dissociation of surface-bound cyclo[C(CH2CH3)CH2CH2CH2CH2] into cyclo[C(CH2CH3)CH2CH2CH2CH]* and H* on NiSi2(111) terminated by Si was studied in rev-vdW-DF2 (remark: not checked against measurements), where its ΔE_rxn (species adsorbed separately) equals 0.34 eV.

an isolated Ga⁰–Ba⁰ atom pair (lowest electronic state found, classical scattering by the repulsive part of the potential, Ba striking Ga at rest, by laboratory energy) was studied in scalar-relativistic r²SCAN (remark: not checked against measurements), where its nuclear stopping power per unit atomic number density at 297 eV equals 652 eV Å², its nuclear stopping power per unit atomic number density at 891 eV equals 1200 eV Å², its nuclear stopping power per unit atomic number density at 2970 eV equals 2220 eV Å² and its nuclear stopping power per unit atomic number density at 8909 eV equals 3500 eV Å².

Within ωB97M-V//r²SCAN+rVV10, the etch step (*Si)GeF3 + F2(g) → *SiF + GeF4(g) (F2 breaking the last Ge-Si back bond; once the site has reacted with 2 F2) on Si0.5Ge0.5(100)-(2×1), with one F on each dimer atom (at a site where one Ge atom starts bonded to F at 1.70, F at 1.74, F at 1.75, Si at 2.38 Å, 1.22 nm² cell) (remark: not checked against measurements; one random arrangement of the alloy) is found to have an E_ads before reaction (negative = bound) of -0.08 eV and a reaction energy from the separated reactants to the separated products of -6.30 eV.

α-quartz SiO2(0001), geminal silanol coverage 9.7 nm⁻², after Cl replacement of 6.3 nm⁻² OH (1.44 nm² cell) was studied in RPBE//r²SCAN+rVV10, where its vacuum level shift relative to the unmodified surface, referenced to the electrostatic potential deep in the slab equals 0.46 eV.

Within LAK on r²SCAN geometries, an O atom (bonded to 2 In and 1 Ga; 3.74 Å from the defect) at interstitial H (charge -1; as H on metal; nearest metals Ga at 1.7 Å, In at 2.0 Å, Ga at 3.3 Å, In at 3.3 Å and In at 3.4 Å) in amorphous oxide of In and Ga in the atomic ratio 1:1 (remark: such values missed their lab check; a learned potential made the glass; usually not the lowest form at this charge) is found to have a ¹⁷O NMR quadrupolar coupling parameter C_Q of 3.47 MHz.

Within DFT (r2SCAN), an O atom (bonded to 4 Zn at 1.89 to 2.04 Å) in amorphous oxide of In and Zn in the atomic ratio 1:1 (defect-free, quenched sample 4) (remark: such values missed their lab check; a learned potential made the glass) is found to have a ¹⁷O NMR quadrupolar coupling parameter C_Q of -2.55 MHz and a quadrupole asymmetry parameter η of 0.73.

Within harmonic transition-state theory on r²SCAN+rVV10//rev-vdW-DF2, the RuCl(CO)* ⟶ RuCl* + CO* dissociation on the mixed Ru/Si-terminated (110) facet of RuSi (CsCl type) (remark: the same calculation in rev-vdW-DF2 missed its lab check on barriers) is found to have a 200 °C forward rate constant, log10(k/s⁻¹) of 3.1, a 300 °C forward rate constant, log10(k/s⁻¹) of 4.7, a 400 °C forward rate constant, log10(k/s⁻¹) of 5.8 and a log10 of the reverse rate constant in s⁻¹ at 300 °C, per site at unit coverages of 7.3.

the gas-phase dissociative ionization e⁻ + B(CH2Ph)Cl2 → BCl2 + CH2Ph⁺ + 2 e⁻ was studied in PBE0-D3(BJ)//ωB97X-D3(BJ) (remark: not checked against measurements), where its thermodynamic threshold (T = 0 K) equals 11.08 eV.

An O atom (bonded to 2 In and 2 Ga at 1.93 to 2.27 Å) in amorphous In-Ga-Zn oxide (In:Ga:Zn = 3:1:1) (defect-free, quenched sample 1) was studied in DFT (r2SCAN) (remark: such values missed their lab check; a learned potential made the glass), where its ¹⁷O NMR quadrupolar coupling parameter C_Q equals 2.61 MHz and its quadrupole asymmetry parameter η equals 0.61.

A Zn atom (neighbours O at 1.99, 2.00 and 2.02 Å; H at 1.57 Å; nearest metal In at 3.06 Å; 1.57 Å from the defect) at interstitial H (charge -1; as H on metal; nearest metals Zn at 1.6 Å, In at 2.1 Å, In at 2.9 Å, In at 3.0 Å and In at 3.1 Å) in amorphous In-Ga-Zn oxide (In:Ga:Zn = 4:2:3) was studied in HSE06 on r²SCAN geometries (remark: such values missed their lab check; a learned potential made the glass; usually not the lowest form at this charge), where its C_Q(⁶⁷Zn) equals -25.5 MHz and its quadrupole asymmetry parameter η equals 0.81.

Within RPBE on r²SCAN+rVV10 geometries, one Au atom on free-standing single-layer trigonal-prismatic (1H) MoS2 with one top-face S vacancy, at 2% biaxial tensile strain (remark: not checked against measurements) is found to have a crossing barrier from the upper face to the lower face, with the landed adatom as initial state of 5.20 eV and an energy barrier for penetration through the sheet from below, measured from the landing site of 3.51 eV.

Within ωB97M-V/SMD//B3LYP-D4 with no outer waters, aqueous [Cd(C6H4N3)(H2O)5]⁺ (octahedral, singlet, ligand bound by 1 ring N; ligand, in any protonation state: benzotriazole) is found to have an intrinsic atomic orbital partial charge on cadmium of 1.57 e, an intrinsic atomic orbital charge on the benzotriazole ligand of -0.79 e, an IAO group charge averaged over the water ligands of 0.04 e and a most positive H atomic charge (IAO) of 0.431 e.